Computed values

1. NiPd (P4/mmm): r2SCAN largest atomic moment 0.92 μB, magnetisation 0.46 T, size of the spin polarisation at Fermi level 69 %, lead of parallel spins over the best other order 5 meV per magnetic atom
2. BaNiMn2O6 (C2/m): PBE largest atomic moment 2.41 μB, magnetisation 0.34 T, lead of parallel spins over the best other order -59 meV per magnetic atom
3. La3Y4Th4 (#139): r2SCAN shear modulus 23 GPa, Young's modulus 58 GPa
4. Sc2ZrGe2 (#127): r2SCAN largest atomic moment 0.23 μB, magnetisation 0.00 T, size of the spin polarisation at Fermi level 0.0 %, lead of parallel spins over the best other order -5 meV per magnetic atom
5. antiperovskite Na3OCl: AFQMC on cohesion (with the RPA's size correction) cohesive energy by AFQMC 3.17 eV per atom, share of the cohesive energy that comes from correlation 36 %
6. Mn2OF3 (Imma): r²SCAN+U largest atomic moment 4.06 μB, magnetisation 1.46 T, lead of parallel spins over the best other order 4 meV per magnetic atom
7. PtGaI7 (#2): r²SCAN+D4 net moment 0.0 μB per atom
8. MnO (#59): r²SCAN+U density 4.16 g/cm³, energy above competing phases 89 meV/atom [experimental value: MnO (Fm-3m): density = 5.39 g/cm³ (single crystal, 298 K)]